Calculated properties

We ran Boltzmann equation in r2SCAN, with Pt's mass set to 75 on CaPt3O6 [Cmmm] (temperature: 300, mass of: Pt, mass: 75.0) and found that its directionally averaged κ_L at 300 K from the r2SCAN phonon BTE with one element's mass altered is 44.09 W/(m·K), its largest eigenvalue of κ_lat (r2SCAN, phonon BTE, T = 300 K, one element's mass altered) is 52.14 W/(m·K), its lowest directional κ_L at 300 K (r2SCAN, phonon BTE, mass of one element altered) is 37.98 W/(m·K), its lattice thermal conductivity anisotropy κ_max/κ_min at 300 K with one element's mass changed (BTE, r2SCAN) is 1.37, its κ_lat (avg., isotopically pure, 300 K, r2SCAN-BTE, mass of one element modified) is 44.60 W/(m·K) and its mean fractional linewidth ⟨Γ/ω⟩ at T = 300 K from the phonon BTE (r2SCAN, one element assigned a different mass) is 0.55 %. When Na3Li3Lu4O9 [R3m, rhombohedral] is calculated with HSE06 (remark: without LO-TO splitting), the ω_max(Γ) is 827 cm^-1.